- MgTiSc₂ (Pmm2), P = 8 GPa: rSCAN density of states within about 0.2 eV of the Fermi level 1.316 states/eV per atom
- NbZrTi2O8 (Imm2): LAK net moment 0.08 μB per atom